Compound, Space group, Case, Theory, Remark, Work function [eV], measured
SrTiIr(100) surface, "P4/nmm, #129", 8.6-Å-thick slab, PBEsol, -, 3.08, -
VNiGe, P21/m, "(010) surface, 6.1 Å film", PBEsol, -, 4.72, -
SrPd2Al, Pmmn, "(010) surface, 10.3 Å film", r2SCAN, -, 3.76, -
Be₂Hf(11-20) surface, "P6/mmm, #191", 3.8-Å-thick slab, PBEsol, -, 4.33, -
Y₈Ag₂Ga, -, "thin film exposing the (100) face, thickness ≈ 8 Å, indices referred to the ordered cell, Li substituted for the outermost Ag", r2SCAN, -, 2.95, -
Cu₂HfP₂(10-11) surface, "P-3m1, #164", 8.6-Å-thick slab, HSE06, -, 5.47, -
La₃Au₂As₄, -, "thin film exposing the (010) face, slab thickness of about 8 Å, surface indexed in the ordered cell", HSE12+SOC, doubtful: this k-mesh is coarse for a metal, 4.03, -
Ti₅TaIn₄(101) surface, "P4/mmm, #123", 11.7-Å-thick slab, r2SCAN, -, 3.82, -
Zr₂TaS₆, -, ultrathin sheet, rev-vdW-DF2, -, 5.40, -
CaAg₂GeSi(100) surface, "I4mm, #107", 6.4-Å-thick slab, HSE06, -, 4.03, -
V₁₁Ru(001) surface, "Immm, #71", 12.5-Å-thick slab, HSE06, -, 4.96, -
TiAlN₂(11-20) surface, "R-3m, #166", 5.8-Å-thick slab, r2SCAN, -, 4.06, -
FePdNi3, P-1, "(001) surface, 10.7 Å film", HSE06, -, 3.85, -
Zr₈C₃N₂(110) surface, "C2/m, #12", 11.1-Å-thick slab, HSE06, -, 3.10, -
Nb₂TiVO₈(010) surface, "Cmmm, #65", 10.0-Å-thick slab, PBEsol, "doubtful: the cells may differ in a second way, such as a distortion that only some of them made, so their differences needn't come from the stated change", 4.72, -
PtIn₅(100) surface, "P2₁/m, #11", 12.5-Å-thick slab, r²SCAN+SOC, -, 4.21, -
Ti₂PdNi₂(100) surface, "P4/mbm, #127", 10.1-Å-thick slab, TM, -, 4.05, -
Ni₃Cu₂Ga(010) surface, "Cmmm, #65", 10.9-Å-thick slab, PBEsol, -, 4.85, -
ScCo₂BSi(100) surface, "I4mm, #107", 7.2-Å-thick slab, PBEsol, -, 4.40, -
HfZrAsP(11-20) surface, "R3m, #160", 5.5-Å-thick slab, PBEsol, -, 4.13, -
ScZr3In3, -, "(0001) film, about 12 Å thick (on the ordered crystal's own axes), with Cd for the outermost In", HSE06, doubtful: this k-mesh is coarse for a metal, 3.98, -
LaRhAl₂(001) surface, "Cmcm, #63", 10.9-Å-thick slab, PBEsol, -, 3.93, -
Rh3NiGa2, P4/mmm, "(110) surface, 8.4 Å film", PBEsol, -, 4.87, -
ordered Ta₂W₀.₅Mo₀.₅, -, "thin film exposing the (110) face, ≈9 Å thick, W → Cr substitution at the outermost W sites", HSE06, doubtful, 4.65, -
Fe₂CoNi(11-20) surface, "R3m, #160", 6.2-Å-thick slab, LDA, "doubtful: the cells may differ in a second way, such as a distortion that only some of them made, so their differences needn't come from the stated change", 4.06, -
PdZn₅, -, "thin film exposing the (010) face, ≈12 Å thick, Zn → Cd substitution at the outermost Zn sites", PBEsol, -, 4.06, -
RbNbS₃(010) surface, "Cmc2₁, #36", 18.2-Å-thick slab, r2SCAN, -, 4.67, -
CaMgLa₂(110) surface, "P4mm, #99", 10.4-Å-thick slab, HSE06, -, 2.80, -
Zr, Fm-3m, "(110) surface, 14.2 Å film", PBEsol, -, 3.34, Zr (P63/mmc): work function = 4.13 eV (thermionic emission)
BaPdIn(001) surface, "C2/m, #12", 5.7-Å-thick slab, PBEsol, -, 2.18, -
Sc₂Pt₂Ga(100) surface, "Immm, #71", 8.5-Å-thick slab, r2SCAN, -, 4.19, -
Nb2Cu3Al, P63/mmc, "(10-10) surface, 8.5 Å film", PBEsol, -, 4.04, -